Crystal & Symmetry & Functional & Formation energy from the elements [eV/atom] \\
\hline
Cu$_3$InMg$_3$ & R$\bar{3}$m & PET-OMat-S (machine-learned potential) & -0.03 \\